First-principles data

Calculations on Rh5Cd2B2As [P4/mbm] with LDA yield a magnetic moment per atom of 0.00 μ_B/atom.
With r²SCAN+rVV10, we obtain for Hf$_{20}$KHTe$_8$ [Pm, monoclinic] a density ρ of 9.88 g/cm^3, an E$_{compound}$ − E$_{competing}$ phases of 43 meV/atom, a cohesive energy E$_c$ of 5.73 eV atom⁻¹ and a total DOS at the Fermi energy of 0.51 per eV per atom.